| Formula | Space group | Case | Theory | Remark | Result |
|---|---|---|---|---|---|
| alpha-Ga$_4$GeO$_8$ | - | S replacing O (next to 2 Ga and 1 Ge), 6.25% S doping | HSE06 | - | lattice parameter a 12.45 Å; lattice constant b 3.038 Å; lattice constant c 9.336 Å; average nearest-neighbor distance at the 3-coordinate dopant site 2.236 Å; change in average atomic volume 5.119 % |
| AlSeO4F | P-1 | neutral O vacancy (site 1 of 4), 28-atom cell | r2SCAN | - | maximum change in position of a host atom 0.328 Å |
| HfTiNi$_2$GaBi | Fdd2 | - | r2SCAN | - | conduction-band effective mass 0.67 m_e |
| S | P3$_2$ | Mg on a lattice site (site 1 of 2), site fraction 1/27 | PBEsol+D3(BJ) | doubtful: it includes the strain energy of another functional's geometry | ΔE$_{sub}$ -1.10 eV |
| In$_4$Al$_4$As$_5$PSb$_2$ | P1 | - | r2SCAN | - | ΔH$_f$ -0.42 eV per atom |
| lanthanum indium antimonide (La$_{10}$In$_3$Sb$_3$) | P$\bar{6}$2m | neutral In vacancy, supercell size: 32 atoms | r2SCAN | - | mean radial displacement of the defect's first coordination shell (positive outward) 0.024 Å; maximum change in position of a host atom 0.109 Å |
| Ca2Ir2GeSi | P4mm | neutral Ca vacancy (14-fold site), 24-atom cell | r2SCAN+rVV10 | - | N(E) within ~0.4 eV of E$_F$ 0.425 states/eV per atom |
| cobalt nickel arsenide (CoNiAs) | F$\bar{4}$3m | (110) facet, 3.8 Å thick film | HSE03 | - | computed E$_{gap}$ 0.00 eV |